Sr3Ga2O6 (I4/mmm); TASK; directionally averaged hole effective mass (harmonic mean) 1.121 m₀
NaAgLiRhH6 (F-43m); LDA; directionally averaged hole effective mass (harmonic mean) 0.765 m₀; isotropic shear modulus μ (Hill approximation) 35.79 GPa; VRH Young's modulus 91.27 GPa; highest phonon frequency at q = 0 for the cell used in the calculation 2097 cm-1; Poisson's ratio (Hill) 0.275; polycrystalline P-wave velocity 4.834 km/s
trigonal GaHKP (No. 156); LDA; directionally averaged hole effective mass (harmonic mean) 0.489 m₀
trigonal CdO6PbTe (No. 149); LDA; directionally averaged hole effective mass (harmonic mean) 1.237 m₀
orthorhombic Al2GaIn2Sb5 (No. 44); r2SCAN; directionally averaged hole effective mass (harmonic mean) 0.109 m₀
tetragonal AgH2KRb4Te2 (No. 139); PBEsol; directionally averaged hole effective mass (harmonic mean) 0.512 m₀; isotropic shear modulus μ (Hill approximation) 10.80 GPa; VRH Young's modulus 26.77 GPa; highest phonon frequency at q = 0 for the cell used in the calculation 1369 cm-1; Poisson's ratio (Hill) 0.239; polycrystalline P-wave velocity 2.778 km/s
Sn2Cl3Br (Cmcm); LDA; directionally averaged hole effective mass (harmonic mean) 1.368 m₀
tetragonal MgSb4Si2Zn (No. 82); PBEsol; directionally averaged hole effective mass (harmonic mean) 0.108 m₀; isotropic shear modulus μ (Hill approximation) 24.27 GPa; VRH Young's modulus 62.88 GPa; C11 74.67 GPa; C12 39.01 GPa; C13 40.78 GPa
monoclinic HgMg2SeTe3Zn (No. 8); LDA; directionally averaged hole effective mass (harmonic mean) 0.133 m₀
monoclinic Cl4CsIn2Tl (No. 10); LDA (remark: doubtful); directionally averaged hole effective mass (harmonic mean) 1.301 m₀
trigonal AlCu2O4Sc (No. 164); PBEsol (remark: doubtful); directionally averaged hole effective mass (harmonic mean) 1.077 m₀
orthorhombic OsSb4 (No. 20); LDA (remark: doubtful: the gap is so narrow that the bands may be inverted); directionally averaged hole effective mass (harmonic mean) 0.665 m₀
rhombohedral BaHfLaO6Sc (No. 146); r2SCAN+D3(BJ); directionally averaged hole effective mass (harmonic mean) 2.133 m₀; highest phonon frequency at q = 0 for the cell used in the calculation 641.3 cm-1
monoclinic Mg4PbSSe2Te2 (No. 8); r2SCAN; directionally averaged hole effective mass (harmonic mean) 0.437 m₀; highest phonon frequency at q = 0 for the cell used in the calculation 255.9 cm-1; alloy formation enthalpy from the C2/m parent compounds PbMg4S3Se2 and PbMg4Te3Se2 24.45 meV per atom
orthorhombic HgMg2STe2 (No. 44); PBEsol; directionally averaged hole effective mass (harmonic mean) 0.296 m₀; isotropic shear modulus μ (Hill approximation) 12.78 GPa; VRH Young's modulus 34.84 GPa; Poisson's ratio (Hill) 0.363; polycrystalline P-wave velocity 3.470 km/s
rhombohedral Se3Y2 (No. 167); LDA (VWN); directionally averaged hole effective mass (harmonic mean) 0.432 m₀